PBE0@PBE run on AlN (space group Fm-3m), (001) surface, 6.1 Å film finished: ionization potential = 6.1 eV [expt.: AlN (P63mc): ionisation energy = 9.5 eV (air-exposed epitaxial film, unchanged after sputter and anneal, synchrotron ARUPS)]
DFT-PBE run on 9R-ZnS (11-20) (space group R3m), 7.5 Å thick film finished: ionization potential = 6.1 eV [expt.: ZnS (phase not stated): ionisation energy = 7.6 eV]
DFT-r2SCAN run on strontiofluorite (SrF2), (110)-oriented surface, 12.2 Å thick film finished: ionization potential = 6.8 eV [expt.: SrF2 (Fm-3m): ionisation energy = 10.96 eV (printed as work function, Fermi energy plus half the gap)]
DFT-PBEsol run on BN, thin film exposing the (110) face, ~8 Å thick, outermost B replaced by Al finished: ionization potential = 2.8 eV
DFT-PBE run on rock-salt PbSe (001), 12.4 Å thick film finished: ionization potential = 4.5 eV
r2SCAN+rVV10 run on ordered Sn0.5Ge0.5Se2 (space group C2/m), nanosheet, 2-layer slab finished: ionization potential = 6.0 eV
WC run on Mg5ZnO6, thin film exposing the (100) face, ~13 Å thick finished: ionization potential = 4.9 eV
DFT-r2SCAN run on MoW2S6, neutral antisite sulfur on the molybdenum sublattice (S_Mo) in a sheet, supercell size: 36 atoms finished: ionization potential = 5.5 eV
revPBE+D3(BJ) run on ordered InTe0.5Se0.25S0.25 (space group Pm), nanosheet, 1L nanosheet finished: ionization potential = 5.6 eV
DFT-PBE run on IrSbTe (100) (space group Pca21), 9.6 Å thick film finished: ionization potential = 4.7 eV
DFT-r2SCAN run on Pb2MgSeTe2 (110) (space group I4mm), 12.6 Å thick film finished: ionization potential = 4.6 eV
DFT-PBEsol run on HgZnTe2 (space group P3m1), (11-20) surface, 9.0 Å film finished: ionization potential = 5.3 eV